DFT results

According to r²SCAN, a neutral O-site vacancy in Cu2ZnO4 (#227) (O-rich) has a formation enthalpy of 1.69 eV.
According to RPA+ on HSE06's orbitals, Cl migration by the vacancy mechanism in Al2O3 (θ-phase, on O's site, paired with a vacancy of O, charge +1) (remark: At the highest saddle the closed shell isn't the lowest electronic state; The program warned of gap_may_close; this method missed its lab check) has an activation energy for migration along [0 1 0] of 4.74 eV.
At the HSE06 level, a Cl substitutional on O in perovskite YGaO3 (Wyckoff 8d, x = 0.2, y = 0.55, z = 0.7) (remark: further charges may be stable) shows an E(+1/0) - E_VBM of 5.80 eV and an E_CBM - E(+1/0) of 0.02 eV.
According to r²SCAN, the (110) surface of Zr6Pd7Al16 (Fm-3m) (ending in half a plane of Al over Zr2Pd3Al8) has a vacuum work function of 4.30 eV.
According to r²SCAN, a (311)-oriented surface of ZrAuIn (#216) (top layer a half-occupied layer of Au, then In and, on the other side, top layer a half-occupied layer of Au, then Zr) has a γ_avg of 1.81 J m⁻² and an average tensile surface stress (τ_11 + τ_22)/2 of 0.8 N/m.
At the r²SCAN level, a (110)-oriented surface of Zr5Te4 (#87) (top layer Te, then Zr) shows a vacuum work function of 3.57 eV.
According to r²SCAN, a neutral Hf-site vacancy in ordered Hf0.875Ti0.125O2 (#1) (1a site (0.97, 0.99, 0.49), Hf-rich conditions) has a formation enthalpy of 15.07 eV.
At the r2SCAN with HSE06 band edges level, Si on the Ga site in LiGaSi2O6 clinopyroxene (#15) (at the defect's most favorable μ limit) (remark: further charges may be stable; The perfect crystal gains by a distortion that a defect or a carrier set off in another calculation, so it is probably unstable at 0 K, and these numbers are for the undistorted form) shows a defect formation energy of the +1 charge state for E_F at the valence band edge of -2.79 eV, a defect formation energy of the 0 charge state for E_F at the valence band edge of 2.59 eV and a defect formation energy of the -1 charge state for E_F at the valence band edge of 9.18 eV.